DFT results

Within r2SCAN+D3(BJ), Pt3Sn2SeS9 (Cm, no. 8) is found to have a V/N of 20.8 Å³ per atom.

HfGa2Al3 (P-4m2) was studied in r2SCAN+D3(BJ)-ATM, where its V/N equals 17.5 Å³ per atom.

Within DFT-PBEsol, Mo7WN8 (C2/m, no. 12) is found to have a V/N of 9.8 Å³ per atom.

WSTe (P63mc) was studied in PET-OMat-S+D3(BJ) (machine-learned potential), where its V/N equals 20.6 Å³ per atom.

Within DFT-PBEsol, Mg3RhPt2In3 (P-62m, no. 189) is found to have a V/N of 17.9 Å³ per atom.

NaTi2TaO6 (R-3) was studied in DFT-PBEsol, where its V/N equals 11.8 Å³ per atom.

Ir8Mg5CdSi2 (Amm2, no. 38) was studied in MACE-MPA-0 (machine-learned potential), where its V/N equals 14.5 Å³ per atom.

Sn3Ge3N8 (Imm2, no. 44) was studied in DFT-HSE06, where its V/N equals 11.4 Å³ per atom.

Within vdW-DF2, FeRuP2 (C2, no. 5) is found to have a V/N of 14.1 Å³ per atom.

FeRuAl6 (Pmn2_1, no. 31) was studied in SevenNet-0 (machine-learned potential), where its V/N equals 16.4 Å³ per atom.

HfCu4Zn4 (I4/mmm, no. 139) was studied in DFT-PBEsol, where its V/N equals 13.6 Å³ per atom.

Within DFT-r2SCAN, SnSi (Cm, no. 8) is found to have a V/N of 26.9 Å³ per atom.

Within DFT-r2SCAN, La3Ag2NiSn3 (P-62m, no. 189) is found to have a V/N of 24.9 Å³ per atom.

MgZn3C4N8 (R-3m, no. 166) was studied in DFT (LDA), where its V/N equals 10.2 Å³ per atom.

La4PbGeI4 (C2/m, no. 12) was studied in r2SCAN+D3(BJ), where its V/N equals 39.1 Å³ per atom.

V12GeAs3 (Fm-3, no. 202) was studied in DFT-r2SCAN, where its V/N equals 13.1 Å³ per atom.

Within DFT-PBEsol, SrPtO3 (R-3, no. 148) is found to have a V/N of 13.9 Å³ per atom.

Within BEEF-vdW, Ti6CuAlGa (P-6, no. 174) is found to have a V/N of 16.4 Å³ per atom.

Zr3S5Te (P31m, no. 157) was studied in r2SCAN+D3(BJ), where its V/N equals 24.7 Å³ per atom.

Within MACE-MPA-0 (machine-learned potential), Ga3B2P3Sb2 (R3m, no. 160) is found to have a V/N of 19.7 Å³ per atom.

AgCu3 (P4/nmm, no. 129) was studied in PET-OMAD-S (machine-learned potential), where its V/N equals 12.7 Å³ per atom.

LaPd8In2 (P-1) was studied in DFT-PBEsol (remark: doubtful: it relaxed to a cell whose proportions differ from the given one's by over 8%), where its V/N equals 16.7 Å³ per atom.

Within DFT-HSE06, TiNbAu8 (P4/m, no. 83) is found to have a V/N of 17.2 Å³ per atom.

Within SevenNet-0 (machine-learned potential), ScNi2Sb (Fm-3m) is found to have a V/N of 15.1 Å³ per atom.

Ag2NiGaF8 (Cmmm, no. 65) was studied in DFT-r2SCAN, where its V/N equals 13.5 Å³ per atom.

NaLuSO (Fdd2, no. 43) was studied in PET-OMAD-S+D3(BJ) (machine-learned potential) (remark: doubtful: the cell's symmetry or starting geometry may have kept it from a lower structure), where its V/N equals 16.1 Å³ per atom.

Within MACE-MPA-0 (machine-learned potential), Ti2VPtN (Cmmm, no. 65) is found to have a V/N of 13.1 Å³ per atom.

Sr2SnS3 (C2/c, no. 15) was studied in r2SCAN+rVV10, where its V/N equals 26.7 Å³ per atom.

WNi2 (P6/mmm) was studied in DFT-PBEsol, where its V/N equals 12.0 Å³ per atom.

Within SevenNet-l3i5 (machine-learned potential), PdCu4Au2 (P-4m2, no. 115) is found to have a V/N of 15.5 Å³ per atom.

Within r2SCAN+rVV10, Hf2Zr4Pt3AuNi2Al6 (Cm) is found to have a V/N of 17.0 Å³ per atom.

Cd3MgZn2Se5Te (Cm, no. 8) was studied in PET-MAD-S 1.6+D3(BJ) (machine-learned potential), where its V/N equals 26.8 Å³ per atom.